{"formula": "gaseous MoBr(CO)2", "case": "name: bromodicarbonylmolybdenum", "xc": "binary-encounter-Bethe (BEB) theory on G0W0 levels//ωB97X-D3(BJ)", "remark": "not checked against measurements; a ground state's spin is unsure", "σ_ion (total, electron impact, 70 eV) [Å²]": 15.9, "σ_ion (total, electron impact, 100 eV) [Å²]": 15.5, "σ_ion (total, electron impact, 200 eV) [Å²]": 12.4, "σ_ion (total, electron impact, 500 eV) [Å²]": 7.36, "σ_ion (total, electron impact, 1000 eV) [Å²]": 4.49}
{"formula": "gaseous HfF3", "case": "name: hafnium trifluoride", "xc": "binary-encounter-Bethe (BEB) theory on G0W0 levels//ωB97X-D3(BJ)", "remark": "not checked against measurements", "σ_ion (total, electron impact, 70 eV) [Å²]": 7.32, "σ_ion (total, electron impact, 100 eV) [Å²]": 7.66, "σ_ion (total, electron impact, 200 eV) [Å²]": 6.82, "σ_ion (total, electron impact, 500 eV) [Å²]": 4.43, "σ_ion (total, electron impact, 1000 eV) [Å²]": 2.80}
{"formula": "gaseous CuMe", "case": "name: methylcopper", "xc": "binary-encounter-Bethe (BEB) theory on G0W0 levels//ωB97X-D3(BJ)", "remark": "not checked against measurements", "σ_ion (total, electron impact, 70 eV) [Å²]": 7.39, "σ_ion (total, electron impact, 100 eV) [Å²]": 7.54, "σ_ion (total, electron impact, 200 eV) [Å²]": 6.74, "σ_ion (total, electron impact, 500 eV) [Å²]": 4.57, "σ_ion (total, electron impact, 1000 eV) [Å²]": 2.98}
{"formula": "gaseous Me2S", "case": "name: dimethyl sulfide", "xc": "binary-encounter-Bethe (BEB) theory on G0W0 levels//ωB97X-D3(BJ)", "remark": "not checked against measurements", "σ_ion (total, electron impact, 70 eV) [Å²]": 10.5, "σ_ion (total, electron impact, 100 eV) [Å²]": 9.97, "σ_ion (total, electron impact, 200 eV) [Å²]": 7.63, "σ_ion (total, electron impact, 500 eV) [Å²]": 4.35, "σ_ion (total, electron impact, 1000 eV) [Å²]": 2.60}